DFT results

## ZnSiSe3 (R3c)
DFT (PBE) results
cell volume per atom: 20.9 Å³ per atom

## Hf3S2Se2Te2 (C2/m)
rev-vdW-DF2 results
cell volume per atom: 26.9 Å³ per atom

## Ni2ZnGa intermetallic (P4/mmm)
DFT (PBEsol) results
cell volume per atom: 11.7 Å³ per atom

## LaMnCoGe (lanthanum manganese cobalt germanide) (R3m)
DFT-LDA results
cell volume per atom: 17.9 Å³ per atom